1. AgAuZn4 (C2/m, monoclinic): DFT (r2SCAN) silver 4d occupation number per atom 9.9, mean energy of the filled silver 4d states measured from the Fermi level -5.60 eV, gold 5d occupation number per atom 9.8, mean energy of the filled gold 5d states measured from the Fermi level -5.38 eV, zinc 3d occupation number per atom 10, mean energy of the filled zinc 3d states measured from the Fermi level -7.98 eV
2. CaZnSi2O6 clinopyroxene: GW (G0W0@r2SCAN) computed minimum vertical gap between the valence and conduction bands 7.57 eV, QP weight at the VBM 0.80, quasiparticle renormalization factor Z at the CBM 0.86, bandgap calculated with spin–orbit coupling (SOC) 7.35 eV, computed direct gap E_g,dir with spin-orbit coupling included 7.57 eV
3. C9H10NO9Sm (P-1, triclinic): hybrid DFT (HSE06) (remark: 4f levels left out) computed minimum vertical gap between the valence and conduction bands 3.75 eV
4. YAu2O4 (C2/c, monoclinic): DFT (r2SCAN) K_0 159 GPa
5. NaSeBr4 (P-1, triclinic): r2SCAN+rVV10 selenium 4p occupation number per atom 3.5, bromine 4p occupation number per atom 5.3, DOS-weighted average of E − E_VBM over occupied Br 4p states -2.20 eV
6. BaZn(SeO3)2 (P21/c, monoclinic): DFT (r2SCAN) mean Bader atomic volume of barium 24.7 Å³, mean Bader atomic volume of zinc 10.4 Å³, mean Bader atomic volume of selenium 17.0 Å³, mean Bader atomic volume of oxygen 15.8 Å³
7. C10H16ClNO4 (P21/m, monoclinic): r2SCAN+rVV10 energy above the ground-state hull 406 meV/atom, cohesive energy 4.29 eV/atom, density 1.48 g/cm³
8. Ce4NpO10 (I4/mmm, tetragonal): DFT (r2SCAN) in-plane electron effective mass m*_ab 15 m₀
9. Na2CuSbS3 (P21/c, monoclinic): DFT (r2SCAN) m_e* 0.35 m₀
10. Zr3RuGa3 (C2/m, monoclinic): DFT (r2SCAN) maximum ρλ over the transport axes 32.7 ×10⁻¹⁶ Ω m²
11. YAu2(SO4)4 (C2/m, monoclinic): r2SCAN shifted to the HSE06 gap n_∞ 1.83, high-frequency relative permittivity 3.33, 589 nm refractive index 1.97, birefringence in the long-wavelength limit 0.214, birefringence at 589 nm 0.443, E_onset (direct absorption, α = 1/μm) 2.10 eV
12. La8Sn3Te4S (R-3m, rhombohedral): r2SCAN+rVV10 density of states at the Fermi energy including spin-orbit interaction 0.34 per eV per atom
13. Li2PbNpCl8 (P-1): r2SCAN+U mean Bader atomic volume of lithium 3.8 Å³, mean Bader atomic volume of lead 25.0 Å³, mean Bader atomic volume of neptunium 18.5 Å³, mean Bader atomic volume of chlorine 35.6 Å³
14. Mg16RhAl12 (R3m, rhombohedral): DFT (r2SCAN) Rh-site V_zz -0.89 ×10²¹ V/m², quadrupole asymmetry parameter for rhodium 0.00
15. KHgScF6 (P-31c, trigonal): DFT (r2SCAN) mean Bader atomic volume of potassium 20.9 Å³, mean Bader atomic volume of mercury 19.5 Å³, mean Bader atomic volume of scandium 8.2 Å³, mean Bader atomic volume of fluorine 17.6 Å³
16. Pd2PtP (Pnma): DFT (r2SCAN) palladium 4d occupation number per atom 9.2, mean energy of the filled palladium 4d states measured from the Fermi level -3.46 eV, platinum 5d occupation number per atom 8.9, mean energy of the filled platinum 5d states measured from the Fermi level -3.62 eV, phosphorus 3p occupation number per atom 3.4, mean energy of the filled phosphorus 3p states measured from the Fermi level -6.22 eV
17. Ta2Se2S (P21/m, monoclinic): DFT (r2SCAN) ħω_p 2.01 eV, root-mean-square Fermi velocity 3.02 ×10⁵ m/s, ρ_0λ product 40.4 ×10⁻¹⁶ Ω m², minimum plasma frequency 1.16 eV, ω_p,max 2.73 eV, figure of merit ρλ along the optimal transport axis 24.5 ×10⁻¹⁶ Ω m²
18. Ag2CuGeS4 (Pmn21, orthorhombic): hybrid DFT (HSE06) computed bandgap energy 0.00 eV
19. LaNi2Si2 (I4/mmm, tetragonal): DFT (r2SCAN) unsigned quadrupole coupling constant (QCC) of Ni 1.28 MHz, highest ν_NQR(Ni) 0.641 MHz, Si-site V_zz 3.29 ×10²¹ V/m², quadrupole asymmetry parameter for silicon 0.00
20. CaPtAg (Imma, orthorhombic): DFT (r2SCAN) color coordinate L* 76, CIELAB red-green coordinate a* 7, b* (CIELAB color) -4, CIELAB chroma C* 8
21. YMgPt2 (P4/mmm): DFT (r2SCAN) average partial charge on yttrium by Bader partitioning 1.75 e, average partial charge on magnesium by Bader partitioning 1.62 e, average partial charge on platinum by Bader partitioning -1.68 e
22. Li3CoH6 (C2/m, monoclinic): r2SCAN shifted to the HSE06 gap n_∞ 1.93, high-frequency relative permittivity 3.73, 589 nm refractive index 1.97, birefringence in the long-wavelength limit 0.026, birefringence at 589 nm 0.030, reciprocal dispersive power 31
23. Bi10Te3 (R-3m, rhombohedral): r2SCAN+rVV10 opaque-surface solar absorptance α_sol 33 %, visible transmittance T_vis at a film thickness of 10 nm 7 %, width of the photon-energy range with hyperbolic dispersion 0.00 eV, ⟨ε_2^inter⟩ (800–2500 nm) 42
24. C15H19NO4 (P-1, triclinic): hybrid DFT (HSE06) computed minimum vertical gap between the valence and conduction bands 4.42 eV, bandgap calculated with spin–orbit coupling (SOC) 4.34 eV